With LDA, we obtain for IrCo$_3$Ni$_2$ intermetallic (space group Amm2, No. 38) a near-Fermi-level density of states (DOS, window half-width ≈ 0.2 eV) of 1.231 states/eV per atom, a spin polarisation of the electronic states near the Fermi level of -31.12 % and a largest on-site spin moment of 1.759 μB.
With MS2, we obtain for barium magnesium oxide (BaMgO$_2$) (space group P4/nmm, No. 129) (remark: doubtful: it includes the strain energy of another functional's geometry) an enthalpy of formation of -2.76 eV per atom.
With MACE-MPA-0 (machine-learned potential), we obtain for tantalum hafnium carbide (TaHf$_2$C$_2$) (space group R$\bar{3}$m, No. 166) a polycrystalline shear modulus in the Voigt-Reuss-Hill approximation of 95.04 GPa, an aggregate Young's modulus Y (VRH) of 245.0 GPa, an elastic stiffness c11 of 416.0 GPa, an elastic stiffness c12 of 127.2 GPa, an elastic stiffness c13 of 92.63 GPa and an elastic stiffness c33 of 310.5 GPa.
With r2SCAN, we obtain for calcium bismuth zirconium oxide (CaBi$_2$ZrO$_6$) (space group R3, No. 146) an average electron effective mass of 0.93 mₑ.
With WC, we obtain for Ir$_7$Pd$_2$ intermetallic (space group P$\bar{3}$1m, No. 162) a calculated bandgap of 0.00 eV.
Calculations on Rb$_2$CaF$_2$I$_2$ (space group I4/mmm, No. 139) with PBEsol yield an atomic volume of 28.5 Å³ per atom.
With HSE06, we obtain for rubidium ytterbium selenide (RbYbSe$_2$) (space group P6$_3$/mmc, No. 194) an atomic volume of 29.6 Å³ per atom.
With r2SCAN, we obtain for U$_2$Co$_3$Al intermetallic (space group P6$_3$/mmc, No. 194) an atomic volume of 14.2 Å³ per atom.
With HSE06, we obtain for Mg$_4$Ge$_3$Se$_5$Te$_2$ (space group R3m, No. 160) (under biaxial strain of -1% in the (0001) plane) an atomic volume of 22.4 Å³ per atom.
Calculations on zirconium telluride (ZrTe$_2$) (space group P6$_3$/mmc, No. 194) with r2SCAN+D3(BJ) (remark: doubtful: the average over energy may be far from the value at the Fermi level itself, and can even change the other way) yield a near-Fermi-level density of states (DOS, window half-width ≈ 0.2 eV) of 0.269 states/eV per atom.
Calculations on Mo3PtB4 (space group Pmmm) (+0.5% uniaxial strain along [100]) with PBEsol yield a near-Fermi-level density of states (DOS, window half-width ≈ 0.2 eV) of 0.482 states/eV per atom, an energy relative to the unstrained structure of 0.171 meV per atom and an applied uniaxial stress (σ > 0 for tension) of 1.415 GPa.
Calculations on NiPt$_4$Ag$_3$ intermetallic (space group P3m1, No. 156) with MACE-MPA-0 (machine-learned potential) yield an enthalpy of formation of 0.06 eV per atom.
Calculations on strontium titanium oxide (Sr$_3$Ti$_2$O$_7$) (space group Imm2, No. 44) (in the Ca$_3$Ti$_2$O$_7$ lattice) with LDA yield an average electron effective mass of 0.54 mₑ.
With r2SCAN+D3(BJ), we obtain for TiSnTaS6 (space group P3m1) (+1% uniaxial strain along [11-20]) an avg. transverse strain ε$_T$ of -0.217 %.
Calculations on Sn$_5$Ge$_3$O$_8$ (space group P4mm, No. 99) (P4mm chemical order, 33% hetero-pairs) with SCAN (remark: doubtful: it includes the strain energy of another functional's geometry) yield a relative energy vs. the P4mm ordering with 50% heteroatomic pairs of 4.017 meV per atom.
With SevenNet-0 (machine-learned potential), we obtain for magnesium tin sulfide (Mg$_2$SnS$_4$) (space group I$\bar{4}$2m, No. 121) (under biaxial strain of +2.4% in the (100) plane) an atomic volume of 26.2 Å³ per atom.